DFT results

r2SCAN, from the Fermi surface predicts that α-zirconium monosilicide in #62 has a mean free-carrier plasma frequency ωpl of 2.85 eV.